First-principles data

Crystal; Case; Functional; Remark; Result
reaction H2* + Cl* → HCl* + H* on Si-terminated CoSi2(111) precovered with 9.9 Cl per nm²; slab cell with a surface area of 1.12 nm²; harmonic transition-state theory on rev-vdW-DF2; "this method missed its lab check on clean surfaces' barriers; the surface itself rearranges; the layer rearranges into a lower form than its reference; the layer has a lower arrangement that the search missed; the barrier may be too high, as the path starts above the reactants' lowest state; may include a further rebuilding of the surface"; "log10(kf/s⁻¹) at 200 °C, per site at unit coverages -13.9; log10(kf/s⁻¹) at 300 °C, per site at unit coverages -9.7; log10(kf/s⁻¹) at 400 °C, per site at unit coverages -6.8; log10 kb (s⁻¹ per site, unit coverages) at 300 °C -9.1"
Ni(CH2CHCH2)2* ⟶ Ni(CH2CHCH2)(CH2CHCH)* + H* at the Ni-terminated (100) facet of δ-phase Ni2Si (lattice constants b < a < c); -; harmonic transition-state theory on RPBE//rev-vdW-DF2; -; "log10 kf(200 °C) in s⁻¹ 5.5; log10 kf(300 °C) in s⁻¹ 6.8; log10 kf(400 °C) in s⁻¹ 7.7"
the reaction Ru(cymene)(chd)* + O* → Ru(cyclo[C(C(CH3)2)CHCHC(CH3)CHCH])(chd)* + OH* on Ru(0001) precovered with 7.5 O per nm²; 1.59 nm² cell, chd: 1,3-cyclohexadiene, cymene: p-cymene; harmonic transition-state theory on r2SCAN+rVV10//rev-vdW-DF2; "the same calculation in rev-vdW-DF2 missed its lab check on clean surfaces' barriers; includes a transfer of charge that depends on the cell, and is probably overstated; may be too fast, as any rise to the separated fragments isn't counted"; "log10(kf/s⁻¹) at 200 °C, per site at unit coverages 5.0; log10(kf/s⁻¹) at 300 °C, per site at unit coverages 6.5; log10(kf/s⁻¹) at 400 °C, per site at unit coverages 7.5"
the reaction CH3OH* → CH2OH* + H* on Rh(111) precovered with 1.9 (EtCp) per nm²; 1.57 nm² cell; harmonic transition-state theory on optB88-vdW//rev-vdW-DF2; the same calculation in rev-vdW-DF2 missed its lab check on clean surfaces' barriers; "log10 kf(200 °C) in s⁻¹ 2.2; log10 kf(300 °C) in s⁻¹ 3.9; log10 kf(400 °C) in s⁻¹ 5.1; log10 kb (s⁻¹ per site, unit coverages) at 300 °C 5.2; log10 of the reactive sticking coefficient at 300 °C, neglecting site blocking by the layer -5.8"
splitting of surface-bound N2H4 into surface-bound NH2NH and H on the iridium (211) surface already carrying 1.6 ethylcyclopentadienyl ligands per square nanometer; slab cell with a surface area of 1.82 nm²; harmonic transition-state theory on RPBE//rev-vdW-DF2; -; "log10 kf(200 °C) in s⁻¹ 7.5; log10 kf(300 °C) in s⁻¹ 8.5; log10 kf(400 °C) in s⁻¹ 9.1; log10 kb (s⁻¹ per site, unit coverages) at 300 °C 1.0"
surface step Ti(CH2)(ads) → Ti(ads) + CH2(ads) on Ti5Si3(0001) with mixed Si/Ti termination; -; harmonic transition-state theory on RPBE//rev-vdW-DF2; "the program warned about an electronic state; the saddle has no imaginary mode on a rigid slab"; "log10 kf(200 °C) in s⁻¹ 12.2; log10 kf(300 °C) in s⁻¹ 12.3; log10 kf(400 °C) in s⁻¹ 12.3; log10 kb (s⁻¹ per site, unit coverages) at 300 °C 10.2"
elementary step ScI3* → ScI2* + I* over Al/Sc-terminated Al3Sc(111) with 16.4 Al adatoms per nm²; slab cell with a surface area of 1.16 nm²; harmonic transition-state theory on rev-vdW-DF2; "this method missed its lab check on clean surfaces' barriers; the surface itself rearranges; the barrier may be too high, as the path starts above the reactants' lowest state; the saddle has no imaginary mode on a rigid slab; the saddle is mainly another motion than the bond's breaking; may be too fast, as any rise to the separated fragments isn't counted"; "log10 kf(200 °C) in s⁻¹ 3.6; log10 kf(300 °C) in s⁻¹ 5.1; log10 kf(400 °C) in s⁻¹ 6.2"
reaction Ru(acac)3* + H* → Ru(acac)2* + Hacac* on Al/Ru-terminated RuAl(110); Hacac: acetylacetone (enol), acac: acetylacetonate; harmonic transition-state theory on RPBE//rev-vdW-DF2; "the path may rise further; the barrier may be far too high, as the path may not begin at the reactant's lowest pose; only an estimate, as no saddle converged"; "log10(kf/s⁻¹) at 200 °C, per site at unit coverages -11.7; log10(kf/s⁻¹) at 300 °C, per site at unit coverages -7.7; log10(kf/s⁻¹) at 400 °C, per site at unit coverages -4.8; log10 kb (s⁻¹ per site, unit coverages) at 300 °C -3.6"
reaction Ni(Me-amd)* → Ni(CH3NC(CH3)NCH2)* + H* on Al-terminated NiAl(100); Me-amd: N,N'-dimethylacetamidinate; harmonic transition-state theory on r2SCAN+rVV10//rev-vdW-DF2; "the same calculation in rev-vdW-DF2 missed its lab check on barriers; the barrier may be too low, as DFT didn't follow the whole path"; "log10 kf(200 °C) in s⁻¹ 9.0; log10 kf(300 °C) in s⁻¹ 9.7; log10 kf(400 °C) in s⁻¹ 10.2; log10 kb (s⁻¹ per site, unit coverages) at 300 °C 6.2"
dissociation of Al(CH3)2Cl* into Al(CH3)2* and Cl* on the Al-terminated Al3Ta(110) surface precovered with 17.2 Al atoms/nm²; slab cell with a surface area of 1.4 nm²; harmonic transition-state theory on rev-vdW-DF2; this method missed its lab check on clean surfaces' barriers; "log10 kf(200 °C) in s⁻¹ 10.3; log10 kf(300 °C) in s⁻¹ 10.6; log10 kf(400 °C) in s⁻¹ 10.8; log10 kb (s⁻¹ per site, unit coverages) at 300 °C 11.1; base-10 logarithm of the reactive sticking coefficient at 300 °C 0.0"
reaction Sc(Me-amd)(Cp)* → Sc(Cp)* + Me-amd* on Sc/Si-terminated ScSi(010) (axes c < a < b); Me-amd: N,N'-dimethylacetamidinate; harmonic transition-state theory on optB88-vdW//rev-vdW-DF2; the same calculation in rev-vdW-DF2 missed its lab check on barriers; "log10 kf(200 °C) in s⁻¹ -7.7; log10 kf(300 °C) in s⁻¹ -4.0; log10 kf(400 °C) in s⁻¹ -1.5; log10 kb (s⁻¹ per site, unit coverages) at 300 °C 7.4"
CHOH(ads) → HCO(ads) + H(ads) on Al-terminated D023-ZrAl3(110); -; harmonic transition-state theory on r2SCAN+rVV10//rev-vdW-DF2; the same calculation in rev-vdW-DF2 missed its lab check on barriers; "log10 kf(200 °C) in s⁻¹ 6.6; log10 kf(300 °C) in s⁻¹ 7.6; log10 kf(400 °C) in s⁻¹ 8.2; log10 kb (s⁻¹ per site, unit coverages) at 300 °C 1.0"
the reaction Co(iPr-amd)2* → Co(CH3CH(CH3)NC(CH3)NC(CH3)CH3)(iPr-amd)* + H* on Co/Si-terminated CoSi(100) precovered with 1.9 N(CH3)2 per nm²; 1.56 nm² cell, iPr-amd: N,N'-diisopropylacetamidinate; harmonic transition-state theory on r2SCAN+rVV10//rev-vdW-DF2; "the same calculation in rev-vdW-DF2 missed its lab check on clean surfaces' barriers; the energy of spin polarization is rev-vdW-DF2's; close to its periodic image, so may depend on the cell's size; the barrier may be far too high, as the path may not begin at the reactant's lowest pose; the slab's lower magnetic state isn't used; may be too fast, as any rise to the separated fragments isn't counted; may be off by tenths of an eV, from the treatment of spin; may be bound too weakly, as this method favours another spin"; "log10 kf(200 °C) in s⁻¹ -6.5; log10 kf(300 °C) in s⁻¹ -3.1; log10 kf(400 °C) in s⁻¹ -0.7"
reaction Rh(acac)3* → Rh(CH3C(O)CC(CH3)O)(acac)2* + H* on Al/Rh-terminated RhAl(110); acac: acetylacetonate; harmonic transition-state theory on optB88-vdW//rev-vdW-DF2; "the same calculation in rev-vdW-DF2 missed its lab check on barriers; the barrier may be far too high, as the path may not begin at the reactant's lowest pose"; "log10 kf(200 °C) in s⁻¹ 1.3; log10 kf(300 °C) in s⁻¹ 3.5; log10 kf(400 °C) in s⁻¹ 5.0; base-10 logarithm of the reactive sticking coefficient at 300 °C -4.8"
decomposition of surface-bound HCOOH to surface-bound CHOH and O on Mo(321) with 6.3 coadsorbed Br atoms per nm²; slab cell with a surface area of 1.11 nm²; harmonic transition-state theory on optB88-vdW//rev-vdW-DF2; the same calculation in rev-vdW-DF2 missed its lab check on clean surfaces' barriers; "log10 kf(200 °C) in s⁻¹ 9.4; log10 kf(300 °C) in s⁻¹ 10.0; log10 kf(400 °C) in s⁻¹ 10.5; log10 kb (s⁻¹ per site, unit coverages) at 300 °C -1.0"
the reaction Ti(CH3)2Cp2* → Ti(CH3)2(Cp)* + (Cp)* on Si-terminated C54-TiSi2(111) precovered with 3.9 N(CH3)2 per nm²; 1.82 nm² cell; harmonic transition-state theory on RPBE//rev-vdW-DF2; "the search may have missed a lower arrangement of the layer; a lower path may have been missed; only an estimate, as no saddle converged; may be too fast, as any rise to the separated fragments isn't counted; the reactant is unbound in this method, so this means little"; "log10 kf(200 °C) in s⁻¹ -15.2; log10 kf(300 °C) in s⁻¹ -9.8; log10 kf(400 °C) in s⁻¹ -5.9"
reaction Mo((CH3)3CN)2(N(CH3)2)2* → Mo((CH3)3CN)2(N(CH3)2)* + N(CH3)2* on Si-terminated tetragonal MoSi2(112) precovered with 1.8 (CH3)3CN per nm²; slab cell with a surface area of 1.65 nm²; harmonic transition-state theory on r2SCAN+rVV10//rev-vdW-DF2; "the same calculation in rev-vdW-DF2 missed its lab check on clean surfaces' barriers; the surface itself rearranges; the barrier may be far too high, as the path may not begin at the reactant's lowest pose; the layer rearranges into a higher form than its reference, and a lower one may exist; may be too fast, as any rise to the separated fragments isn't counted"; "log10 kf(200 °C) in s⁻¹ 1.8; log10 kf(300 °C) in s⁻¹ 3.8; log10 kf(400 °C) in s⁻¹ 5.1"
SiH3N(CH3)2(ads) → SiH2N(CH3)2(ads) + H(ads) on NbSi2(10-12) (Si termination, F precoverage 16.3 nm⁻²); slab cell with a surface area of 1.53 nm²; harmonic transition-state theory on rev-vdW-DF2; "this method missed its lab check on clean surfaces' barriers; the surface itself rearranges; it may split as it lands; the layer has a lower arrangement that the search missed; the layer rearranges into a higher form than its reference, and a lower one may exist; may include a further rebuilding of the surface; may be too fast, as any rise to the separated fragments isn't counted"; "log10 kf(200 °C) in s⁻¹ 2.2; log10 kf(300 °C) in s⁻¹ 3.9; log10 kf(400 °C) in s⁻¹ 5.1"
dissociation of adsorbed Al(C2H5)3 into adsorbed Al(C2H5)2 and C2H5 on the Al/Ir-terminated IrAl(110) surface bearing 6.8 Cl atoms per nm²; slab cell with a surface area of 1.02 nm²; harmonic transition-state theory on r2SCAN+rVV10//rev-vdW-DF2; "the same calculation in rev-vdW-DF2 missed its lab check on clean surfaces' barriers; an adsorbed state may be short-lived; it may split as it lands; the saddle is mainly another motion than the bond's breaking; may be too fast, as any rise to the separated fragments isn't counted"; "log10 kf(200 °C) in s⁻¹ 8.2; log10 kf(300 °C) in s⁻¹ 8.9; log10 kf(400 °C) in s⁻¹ 9.4"
reaction Ni(CH3C(O)CHC(CH2)O)(acac)* → Ni(acac)* + CH3C(O)CHC(CH2)O* on Al-terminated Ni2Al3(10-11); acac: acetylacetonate; harmonic transition-state theory on r2SCAN+rVV10//rev-vdW-DF2; "the same calculation in rev-vdW-DF2 missed its lab check on barriers; the barrier may be far too high, as the path may not begin at the reactant's lowest pose"; "log10 kf(200 °C) in s⁻¹ 0.8; log10 kf(300 °C) in s⁻¹ 2.9; log10 kf(400 °C) in s⁻¹ 4.4; log10 kb (s⁻¹ per site, unit coverages) at 300 °C -12.9"
the reaction Hf(HCl)NCl3* → HfNCl3* + HCl* on Hf/N-terminated HfN(100); -; harmonic transition-state theory on rev-vdW-DF2; "this method missed its lab check on barriers; freeing the products takes more than this barrier; only an estimate, as no saddle converged; a reactant or product has no intact minimum"; "log10 kf(200 °C) in s⁻¹ 9.3; log10 kf(300 °C) in s⁻¹ 9.8; log10 kf(400 °C) in s⁻¹ 10.2"
reaction Al(EtCp)(CH3)* → Al(EtCp)* + CH3* on Al/Co-terminated CoAl(110); -; harmonic transition-state theory on optB88-vdW//rev-vdW-DF2; "the same calculation in rev-vdW-DF2 missed its lab check on barriers; an adsorbate's ring lies on the surface, and has nearly left its metal; a much lower path may exist"; "log10 kf(200 °C) in s⁻¹ -4.1; log10 kf(300 °C) in s⁻¹ -1.4; log10 kf(400 °C) in s⁻¹ 0.5"
cyclo[CH(CH3)CH2CH2CH2CH2]* splitting into cyclo[C(CH3)CH2CH2CH2CH2]* and H* on Si-terminated HfSi(210) (lattice axes b < c < a); -; harmonic transition-state theory on r2SCAN+rVV10//rev-vdW-DF2; the same calculation in rev-vdW-DF2 missed its lab check on barriers; "log10 kf(200 °C) in s⁻¹ 2.2; log10 kf(300 °C) in s⁻¹ 3.9; log10 kf(400 °C) in s⁻¹ 5.1; log10 kb (s⁻¹ per site, unit coverages) at 300 °C 8.7; base-10 logarithm of the reactive sticking coefficient at 300 °C -7.1"
AlHI(ads) → AlI(ads) + H(ads) on Al-terminated γ-TiAl(110); -; harmonic transition-state theory on rev-vdW-DF2; "this method missed its lab check on barriers; no saddle, as the path falls straight to the products"; "log10 kf(200 °C) in s⁻¹ 11.3; log10 kf(300 °C) in s⁻¹ 11.5; log10 kf(400 °C) in s⁻¹ 11.7; log10 kb (s⁻¹ per site, unit coverages) at 300 °C 6.9"